First-principles data

| crystal | symmetry | functional | result |
|---|---|---|---|
| rhombohedral Zn5SSe3Te | #160 | HSE | unit-cell edge length a 4.057 Å; lattice parameter c 49.71 Å; density 5.087 g/cm3; ⟨dNN⟩ 2.451 Å; minimum distance between any two atoms 2.337 Å |
| Hf2Pt2AlSb | I-42d | GGA-PBEsol | E_f -1.0 eV/atom |